cubic silicon (Si) (space group Fd-3m), substitutional Mn on the Si site at the Lomer dislocation core, Burgers vector 1/2⟨110⟩, line along ⟨110⟩, glide plane (001), core structure: 5/7 ring, one defect per 15.4 Å of line; HSE06 on r²SCAN geometries (remark: the same calculation in r2SCAN missed its lab check; may be much too strong, as the cell's other dislocations add to the shear; the crystal between the cell's cores is strongly sheared); binding energy to the dislocation (positive = attractive) for a mid-gap Fermi level, charge state -1 at the core and 0 in the bulk: 1.62 eV; defect–dislocation binding energy for q = 0, positive for attraction: 1.18 eV; defect–dislocation binding energy for q = -1, positive for attraction: 1.66 eV
GaAs (space group F-43m), interstitial Be at the Ga core of the 30° Shockley partial, Burgers vector 1/6⟨112⟩, line along ⟨110⟩, glide plane (111), core structure: glide set, with its core atoms paired along the line, one defect per 16.0 Å of line; DFT (r2SCAN) (remark: this method missed its lab check in Si; the core shifts or is rebuilt, so it depends on the defects' spacing; includes the potential of a charged line, which depends on the cell); defect–dislocation binding energy for q = +2, positive for attraction: 1.41 eV